Calculated properties

According to DFT (r2SCAN), an In atom (bonded to 6 O; to 5 O without the defect; 2.70 Å from the defect) at interstitial H (charge -1; as a hydroxyl; nearest metals Zn at 2.5 Å, Ga at 2.7 Å, In at 2.7 Å, Zn at 2.7 Å and In at 2.9 Å) in amorphous In-Ga-Zn-O (In:Ga:Zn = 3:1:1) (remark: not checked against measurements; a learned potential made the glass; it may ionize in a larger cell; metals trap two of the electrons, and in HSE06 such forms are almost never as stable as charge +1; without the cell's charged background, about 0.2 eV higher per unit of positive charge; with the core hole its sign may differ) has an initial-state In 1s binding-energy shift (relative to its element's mean in the defect-free film) of -0.14 eV and an initial-state In 1s binding-energy shift (relative to the same atom without the defect) of -0.09 eV.

According to DFT (r2SCAN), an In atom (bonded to 5 O; 3.63 Å from the defect) at an O vacancy holding two H (charge +2; as one H on metal and a hydroxyl; the missing O was bonded to 1 In and 2 Ga; nearest metals Ga at 2.0 Å, Ga at 2.1 Å, In at 2.4 Å, In at 3.0 Å and Ga at 3.7 Å) in amorphous In-Ga oxide (In:Ga = 2:1) (remark: not checked against measurements; a learned potential made the glass; without the cell's charged background, about 0.2 eV higher per unit of positive charge; with the core hole its sign may differ) has an initial-state In 1s binding-energy shift (relative to its element's mean in the defect-free film) of 0.34 eV and an initial-state In 1s binding-energy shift (relative to the same atom without the defect) of 0.38 eV.

At the DFT (r2SCAN) level, an In atom (bonded to 6 O; 2.71 Å from the defect) at interstitial H (charge +1; as a hydroxyl; nearest metals In at 2.5 Å, In at 2.6 Å, Ga at 2.6 Å, Zn at 2.7 Å and In at 2.7 Å) in amorphous In-Ga-Zn-O (In:Ga:Zn = 2:1:3) (remark: not checked against measurements; a learned potential made the glass; without the cell's charged background, about 0.2 eV higher per unit of positive charge; with the core hole its sign may differ) shows an initial-state In 1s binding-energy shift (relative to its element's mean in the defect-free film) of 0.30 eV and an initial-state In 1s binding-energy shift (relative to the same atom without the defect) of 0.13 eV.

According to DFT (r2SCAN), an In atom (bonded to 6 O; 3.85 Å from the defect) at an O vacancy with one H 4.6 Å away (charge +1; as H on metal; the missing O was bonded to 1 In and 3 Zn; the metals nearest to the vacant site are Zn at 1.9 Å, Zn at 2.3 Å, In at 2.6 Å, Zn at 2.9 Å and Ga at 3.2 Å) in amorphous InGaZnO4 quenched at 270 K/ps (remark: not checked against measurements; a learned potential made the glass; includes a lasting rearrangement of the glass; without the cell's charged background, about 0.2 eV higher per unit of positive charge; with the core hole its sign may differ) has an initial-state In 1s binding-energy shift (relative to its element's mean in the defect-free film) of 0.23 eV and an initial-state In 1s binding-energy shift (relative to the same atom without the defect) of 0.31 eV.